{"compound": "H_i point defect near the interface of a-HfO₂ on a-InGaZn₄O₇", "system": "amorphous InGaZn₄O₇ layer, 5.8 Å away from interface 1, bonded to 1 oxygen when the charge is +1 and to 1 indium when it is -1", "method": "HISS", "remark": "one site in one model; one charge is only metastable; the glass itself may hold the carrier; the same calculation in HSE06 missed its lab check", "(+1/-1) charge transition level above the VBM of amorphous InGaZn₄O₇ [eV]": 3.75}